[LAK on r2SCAN geometries] indium gallium oxide (amorphous, 1 In per 2 Ga), Ga atom (neighbours O at 1.84, 1.92, 1.96 and 2.21 Å; H at 1.58 Å; nearest metal Ga at 3.14 Å; 1.58 Å from the defect) at an O vacancy holding two H (charge 0; as two H on metals; the missing O was bonded to 2 In and 1 Ga; nearest metals Ga at 1.9 Å, Ga at 2.7 Å, In at 2.9 Å, Ga at 3.2 Å and In at 3.3 Å) (remark: such values missed their lab check; a learned potential made the glass): ⁷¹Ga C_Q = -25.6 MHz, electric field gradient asymmetry parameter = 0.36
[DFT (r2SCAN)] gallium zinc oxide (amorphous, 5 Ga per 1 Zn), Ga atom (bonded to 4 O and 1 H; to 5 O without the defect; 1.99 Å from the defect) at an O vacancy holding two H (charge +2; as one H on metal and a hydroxyl; the missing O was bonded to 3 Ga; nearest metals Ga at 1.8 Å, Ga at 2.0 Å, Ga at 2.2 Å, Ga at 3.1 Å and Zn at 3.6 Å) (remark: such values missed their lab check; a learned potential made the glass): ⁷¹Ga C_Q = -18.5 MHz, electric field gradient asymmetry parameter = 0.80
[HSE06 on r2SCAN geometries] gallium zinc oxide (amorphous, 2 Ga per 1 Zn), Ga atom (bonded to 4 O; 3.30 Å from the defect) at interstitial H (charge -1; as a hydroxyl; nearest metals Ga at 2.4 Å, Zn at 2.5 Å, Zn at 2.7 Å, Ga at 3.2 Å and Ga at 3.2 Å) (remark: such values missed their lab check; a learned potential made the glass; metals trap two of the electrons): ⁷¹Ga C_Q = -25.4 MHz
[DFT (r2SCAN)] indium gallium oxide (amorphous, 1 In per 1 Ga), Ga atom (bonded to 4 O; 3.71 Å from the defect) at an O vacancy (charge 0; the missing O was bonded to 1 In and 2 Ga; nearest metals Ga at 1.4 Å, In at 1.9 Å, Ga at 2.2 Å, In at 3.6 Å and Ga at 3.7 Å) (remark: such values missed their lab check; a learned potential made the glass): ⁷¹Ga C_Q = 33.1 MHz, electric field gradient asymmetry parameter = 0.21
[r2SCAN with semicore states] amorphous mixed oxide of indium, gallium and zinc in the atomic proportions 1:2:1, Ga atom (bonded to 5 O at 1.84 to 2.00 Å), undefected host, quenched structure no. 8 (remark: such values missed their lab check; a learned potential made the glass): ⁷¹Ga C_Q = -9.2 MHz
[LAK on r2SCAN geometries] amorphous mixed oxide of indium, gallium and zinc in the atomic proportions 1:4:1, Ga atom (bonded to 4 O; 3.03 Å from the defect) at an O vacancy holding one H (charge +1; as H on metal; the missing O was bonded to 1 In and 2 Ga; nearest metals Ga at 2.0 Å, In at 2.1 Å, Ga at 2.2 Å, Ga at 3.1 Å and In at 3.6 Å) (remark: such values missed their lab check; a learned potential made the glass; the sign means little, as η is near 1): ⁷¹Ga C_Q = -13.8 MHz
[HSE06 on r2SCAN geometries] indium gallium oxide (amorphous, 1 In per 5 Ga), Ga atom (neighbours O at 1.83, 1.97, 1.99, 2.00, 2.08 and 2.26 Å; nearest metal Ga at 2.83 Å; 2.69 Å from the defect) at interstitial H (charge +1; as a hydroxyl; nearest metals Ga at 2.4 Å, Ga at 2.6 Å, Ga at 2.7 Å, In at 2.8 Å and In at 2.9 Å) (remark: such values missed their lab check; a learned potential made the glass): ⁷¹Ga C_Q = 27.9 MHz, electric field gradient asymmetry parameter = 0.76
[HSE06 on r2SCAN geometries] a-InGaZnO4 (cooling rate 3 K/ps), Ga atom (bonded to 4 O; to 5 O without the defect; 2.75 Å from the defect) at an O vacancy with one H 3.7 Å away (charge -1; as H on metal; the missing O was bonded to 1 In, 1 Ga and 2 Zn; the metals nearest to the vacant site are Ga at 1.2 Å, Ga at 1.7 Å, Ga at 2.8 Å, Zn at 3.0 Å and In at 3.3 Å) (remark: such values missed their lab check; a learned potential made the glass; it may ionize in a larger cell; metals trap two of the electrons, and in HSE06 such forms are almost never as stable as charge +1): ⁷¹Ga C_Q = 14.8 MHz
[r2SCAN with semicore states] amorphous mixed oxide of indium, gallium and zinc in the atomic proportions 2:3:1, Ga atom (bonded to 5 O at 1.83 to 2.00 Å), undefected host, quenched structure no. 6 (remark: such values missed their lab check; a learned potential made the glass): ⁷¹Ga C_Q = -11.3 MHz
[r2SCAN with semicore states] Ga2O3 in the amorphous state, Ga atom (bonded to 4 O at 1.80 to 1.85 Å) (the lower in coupling of 2 such), undefected host, quenched structure no. 6 (remark: such values missed their lab check; a learned potential made the glass): ⁷¹Ga C_Q = -13.7 MHz
[HSE06 on r2SCAN geometries] amorphous In-Ga-Zn oxide (In:Ga:Zn = 1:3:2), Ga atom (bonded to 4 O; 3.65 Å from the defect) at an O vacancy (charge 0; the missing O was bonded to 2 Ga and 2 Zn; nearest metals Zn at 1.5 Å, Ga at 1.5 Å, Zn at 2.3 Å, Ga at 2.3 Å and Ga at 3.5 Å) (remark: such values missed their lab check; a learned potential made the glass): ⁷¹Ga C_Q = -15.9 MHz
[LAK on r2SCAN geometries] amorphous mixed oxide of indium, gallium and zinc in the atomic proportions 1:1:2, Ga atom (bonded to 4 O; 3.00 Å from the defect) at interstitial H (charge +1; as a hydroxyl; nearest metals Zn at 2.4 Å, In at 2.6 Å, In at 2.7 Å, Zn at 2.9 Å and Zn at 3.0 Å) (remark: such values missed their lab check; a learned potential made the glass): ⁷¹Ga C_Q = -16.1 MHz
[HSE06 on r2SCAN geometries] amorphous mixed oxide of indium, gallium and zinc in the atomic proportions 2:1:3, Ga atom (bonded to 4 O; 3.21 Å from the defect) at an O vacancy holding one H (charge +1; as H on metal; the missing O was bonded to 2 In, 1 Ga and 1 Zn; nearest metals Ga at 1.7 Å, In at 2.2 Å, In at 2.5 Å, Zn at 2.5 Å and Ga at 3.2 Å) (remark: such values missed their lab check; a learned potential made the glass): ⁷¹Ga C_Q = 17.6 MHz
[DFT (r2SCAN)] indium gallium oxide (amorphous, 3 In per 1 Ga), Ga atom (bonded to 5 O; to 6 O without the defect; 2.17 Å from the defect) at an O vacancy holding one H (charge +1; as H on metal; the missing O was bonded to 3 In and 1 Ga; nearest metals In at 2.1 Å, Ga at 2.2 Å, In at 2.2 Å, In at 2.5 Å and In at 3.4 Å) (remark: such values missed their lab check; a learned potential made the glass): ⁷¹Ga C_Q = -16.2 MHz, electric field gradient asymmetry parameter = 0.86
[LAK on r2SCAN geometries] amorphous mixed oxide of indium, gallium and zinc in the atomic proportions 5:1:6, Ga atom (bonded to 4 O; 2.95 Å from the defect) at interstitial H (charge -1; as a hydroxyl; nearest metals Zn at 2.3 Å, Zn at 2.4 Å, Zn at 2.5 Å, In at 2.9 Å and Zn at 2.9 Å) (remark: such values missed their lab check; a learned potential made the glass; it may ionize in a larger cell; metals trap two of the electrons, and in HSE06 such forms are almost never as stable as charge +1; includes a lasting rearrangement of the glass): ⁷¹Ga C_Q = -8.6 MHz
[HSE06 on r2SCAN geometries] gallium zinc oxide (amorphous, 1 Ga per 5 Zn), Ga atom (with a share of the trapped electrons; neighbours O at 1.84, 1.86 and 1.95 Å; nearest metal Ga at 2.41 Å; 2.73 Å from the defect) at interstitial H (charge -1; as a hydroxyl; nearest metals Ga at 2.3 Å, Zn at 2.6 Å, Zn at 2.7 Å, Ga at 2.7 Å and Ga at 3.4 Å) (remark: such values missed their lab check; a learned potential made the glass; metals trap two of the electrons, and in HSE06 such forms are almost never as stable as charge +1; the sign means little, as η is near 1): ⁷¹Ga C_Q = -24.7 MHz, electric field gradient asymmetry parameter = 0.86